{"formula": "polar orthorhombic (Pca21) HfO2 with Sc on 12.5% of the cation sites and Mo on 6.25% of the cation sites", "case": "stress-free, one quasi-random Hf26Sc4Mo2O64 cell", "xc": "LDA", "direction-averaged clamped-strain static permittivity": 22.9, "clamped static relative permittivity along a (long axis)": 19.9, "low-frequency dielectric constant along [010], clamped cell": 25.4, "low-frequency dielectric constant along [001], the polar axis, at constant strain": 23.4}
{"formula": "tetragonal SrTiO3", "sg": "I4/mcm", "case": "Mn on Ti's site, net spin 3 μB at charge 0 and 4 μB at charge -1", "xc": "r²SCAN", "remark": "depends on the cell's size; may include a distortion of the host itself; such barriers missed their lab check, and real ones can be far lower", "classical hole-capture energy barrier from the crossing of the configuration-coordinate curves, initial charge -1 [eV]": 0.24}
{"formula": "the reaction NiCl2* → NiCl* + Cl* on Ni/Si-terminated NiSi(111) precovered with 5.2 I per nm²", "case": "1.16 nm² cell", "xc": "harmonic transition-state theory on RPBE//rev-vdW-DF2", "remark": "the barrier may be too high, as the path starts above the reactants' lowest state; the saddle has no imaginary mode on a rigid slab; the layer rearranges into a higher form than its reference, and a lower one may exist; any barrier to entering the layer is left out; the saddle is mainly another motion than the bond's breaking", "log10(sr) at 300 °C, with sr the reactive sticking coefficient without blocking by the layer": 0.0}
{"formula": "the reaction Ru(Me-amd)2(CO)2* → Ru(Me-amd)(CO)2* + Me-amd* on Ru(10-15) precovered with 17.7 Si per nm²", "case": "1.69 nm² cell, Me-amd: N,N'-dimethylacetamidinate", "xc": "rev-vdW-DF2", "remark": "this method puts whole depositions too far uphill; the surface itself rearranges; the layer rearranges into a lower form than its reference; the layer is metastable", "ΔrE for separately adsorbed species [eV]": -2.70}
{"formula": "lone Sb ad-atom on Al(111)", "xc": "transition-state theory on r2SCAN+rVV10", "remark": "this method missed its lab check on barriers", "single-path hopping rate in the most favorable direction at 25 °C [s⁻¹]": 5.1e+08, "single-path hopping rate in the most favorable direction at 100 °C [s⁻¹]": 2.7e+09, "single-path hopping rate in the most favorable direction at 250 °C [s⁻¹]": 1.8e+10, "single-path hopping rate in the most favorable direction at 400 °C [s⁻¹]": 5.2e+10}
{"formula": "(-111) facet of monoclinic HfO2 hydroxylated to 2.3 terminal and 2.3 bridging OH sites per nm²", "case": "band of the O-Si stretch of SiH bonded to Hf and two O (one mode per cell) at the reacting site after the step O-H* + SiH3(NSi2H6) → O-SiH3* + disilazane, 1.3 nm² surface cell", "xc": "GGA-PBEsol", "remark": "such values missed their lab check in r2SCAN+rVV10; the product may have lower forms", "harmonic vibrational wavenumber ν̃ [1/cm]": 714}
{"formula": "decomposition of surface-bound MoOF4 to surface-bound MoOF3 and F on Mo(110) with 10.7 coadsorbed H atoms per nm²", "case": "supercell area of 1.12 nm²", "xc": "harmonic transition-state theory on RPBE//rev-vdW-DF2", "remark": "the saddle is mainly another motion than the bond's breaking; may be too fast, as any rise to the separated fragments isn't counted", "decadic logarithm of the forward rate coefficient in s⁻¹ at 200 °C": 10.2, "decadic logarithm of the forward rate coefficient in s⁻¹ at 300 °C": 10.7, "decadic logarithm of the forward rate coefficient in s⁻¹ at 400 °C": 11.1, "log10(sr) at 300 °C, with sr the reactive sticking coefficient without blocking by the layer": 0.0}
{"formula": "short-circuited Pt(001)/PbZr0.5Ti0.5O3(001)/Pt(001) capacitor with a tetragonal P4mm film", "case": "16 cation planes thick, ending in (Zr,Ti)O2 below and PbO above, ordered alloy, fcc Pt strained to fit the film, abrupt single-domain model, polarized toward the top interface", "xc": "r2SCAN+rVV10", "remark": "not checked against measurements", "out-of-plane zero-field polarization of the structure at the film center [μC/cm²]": 83.3, "electric displacement field at the center of the film [μC/cm²]": 82.9, "mid-film ε⊥ (vs. bulk clamped to the film's in-plane lattice) [%]": 0.0, "bulk value of the average out-of-plane cation–anion polar shift [angstrom]": 0.42}
{"formula": "cubic BAs", "sg": "F-43m", "case": "interstitial He, in the lowest form on its migration path", "xc": "r²SCAN", "remark": "not checked against measurements", "defect relaxation volume for q = 0 [Å³]": 4.9}
{"formula": "Ge segregated at the Σ5 (310)[001] symmetric tilt grain boundary in fcc Rh", "case": "1 solute atom per 0.91 nm²", "xc": "r²SCAN", "remark": "only its sign was checked against measurements", "Rice-Wang change in work of separation per solute atom, solute at its most stable site on either fracture surface (negative if embrittling) [eV]": -0.99, "change in work of separation per unit area (solute at its most stable site on either fracture surface) [J/m²]": -0.17}
{"formula": "La:Hf0.5Zr0.5O2 in the antipolar Pbca phase, 12.5 cation% La, with compensating V_O on 3.12% of O sites", "case": "in-plane cell vectors of the polar phase's (001) plane scaled by -2% biaxial strain, own orientation of lowest energy, one special quasi-random Hf14Zr14La4O62 cell", "xc": "r2SCAN+rVV10", "cell volume per cation [Å³]": 34.48, "average in-plane stress (positive = tensile, negative = compressive) [GPa]": -1.4}
{"formula": "intermediate of the gas-phase ligand exchange Al(CH3)2Cl + Al(N(CH3)2)3 → Al(N(CH3)2)(CH3)2 + Al(N(CH3)2)2Cl", "case": "spin singlet, original and newly formed bonds coexisting", "xc": "ωB97M-V//ωB97X-D3(BJ)", "remark": "not checked against measurements", "relative enthalpy ΔH at 298 K (isolated reactants taken as zero) [kJ/mol]": -179.6}